Simulation summary

HSE06 on r2SCAN geometries predicts that a Ga atom (neighbours O at 1.84, 1.86, 1.86 and 1.86 Å; nearest metal Ga at 3.08 Å; 4.13 Å from the defect) at an O vacancy holding one H (charge 0; as H on metal; the missing O was bonded to 3 Ga; nearest metals Ga at 1.7 Å, Ga at 1.9 Å, Ga at 2.1 Å, Ga at 2.8 Å and Ga at 3.1 Å) in amorphous-phase Ga2O3 (remark: not checked against measurements; a learned potential made the glass; this method's Ga and In couplings were 30 to 70% too small in two measured radicals; the isotropic part lacks core polarization; this form is never the stable one in HSE06) has an A_iso(⁶⁹Ga) of 210 MHz, a smallest-magnitude principal component of the ⁶⁹Ga HFC tensor of 203 MHz, an intermediate-magnitude ⁶⁹Ga A-tensor principal component of 204 MHz and a gallium-69 principal hyperfine parameter A of largest magnitude of 223 MHz.

LAK on r2SCAN geometries predicts that a Ga atom (neighbours O at 1.84, 1.85, 1.89 and 2.03 Å; nearest metal In at 3.02 Å; 1.76 Å from the defect) at an O vacancy (charge +1; the missing O was bonded to 2 Ga and 1 Zn; nearest metals Ga at 1.8 Å, Ga at 1.8 Å, Zn at 2.2 Å, Ga at 3.2 Å and In at 3.4 Å) in amorphous InGaZnO4 of low density (5.24 g/cm³) (remark: not checked against measurements; a learned potential made the glass; the isotropic part lacks core polarization; this form is never the stable one in HSE06) has an A_iso(⁶⁹Ga) of 522 MHz, a smallest-magnitude principal component of the ⁶⁹Ga HFC tensor of 490 MHz, an intermediate-magnitude ⁶⁹Ga A-tensor principal component of 492 MHz and a gallium-69 principal hyperfine parameter A of largest magnitude of 582 MHz.